Crystal  Space group  Case  Theory  Remark  ¹⁰³Rh isotropic hyperfine coupling constant A_iso [MHz]  Anisotropic ¹⁰³Rh hyperfine constant b (A∥ = a + 2b) [MHz]
monoclinic HfO₂  -  rhodium interstitial defect (Rhᵢ), charge +2, spin 1/2, about Ci symmetry, nucleus: Rh with 4 O at 2.00 to 2.01 Å and 2 Hf at 2.57 Å, part of the defect and with the most spin  r2SCAN on HSE06 geometries  transition-metal guests' couplings missed their lab check; the orbital term is left out, and may be large  -91.5  -16.8
3C-SiC  F-43m, No. 216  substitutional rhodium impurity at the silicon site (Rh_Si), 3C polytype, charge -1, spin 1, about Cs symmetry, nucleus: Rh with 4 C at 2.02 Å, part of the defect and with the most spin  DD-PBE0 on HSE06 geometries  transition-metal guests' couplings missed their lab check; the ground state is unsure; the orbital term is left out, and may be large  10.6  2.11